First-principles data

Formula & Symmetry & Functional & Result \\
\hline
MgHfN2 & I41/amd & r2SCAN & Mg root mean square displacement (1D RMSD) at 298 K 0.072 Å; Hf root mean square displacement (1D RMSD) at 298 K 0.055 Å; N root mean square displacement (1D RMSD) at 298 K 0.061 Å \\
Pd2ZrIn & Fm-3m & r2SCAN & Pd root mean square displacement (1D RMSD) at 298 K 0.134 Å; Zr root mean square displacement (1D RMSD) at 298 K 0.100 Å; In root mean square displacement (1D RMSD) at 298 K 0.107 Å \\
CaMo2O4 & Pmmn & r2SCAN+U & Ca root mean square displacement (1D RMSD) at 298 K 0.083 Å; Mo root mean square displacement (1D RMSD) at 298 K 0.066 Å; O root mean square displacement (1D RMSD) at 298 K 0.079 Å \\
monoclinic GeP & C2/m & r2SCAN+rVV10 & Ge root mean square displacement (1D RMSD) at 298 K 0.101 Å; P root mean square displacement (1D RMSD) at 298 K 0.105 Å \\
Y$_3$RuO$_6$ (yttrium ruthenium oxide) & R$\bar{3}$ & r2SCAN & Y root mean square displacement (1D RMSD) at 298 K 0.063 Å; Ru root mean square displacement (1D RMSD) at 298 K 0.052 Å; O root mean square displacement (1D RMSD) at 298 K 0.076 Å \\
RhSeF & P3m1 & r2SCAN+rVV10 & Rh root mean square displacement (1D RMSD) at 298 K 0.084 Å; Se root mean square displacement (1D RMSD) at 298 K 0.087 Å; F root mean square displacement (1D RMSD) at 298 K 0.113 Å \\
CoSF & P2/m & r2SCAN & Co root mean square displacement (1D RMSD) at 298 K 0.078 Å; S root mean square displacement (1D RMSD) at 298 K 0.072 Å; F root mean square displacement (1D RMSD) at 298 K 0.096 Å \\
L10 VPt & - & r2SCAN & V root mean square displacement (1D RMSD) at 298 K 0.063 Å; Pt root mean square displacement (1D RMSD) at 298 K 0.058 Å \\